Computed values

Task: estimate the WC result for tetragonal silver gallium sulfide (relaxed from the Cc phase).
Answer: E − E(I4̄2d) 0.000 meV/atom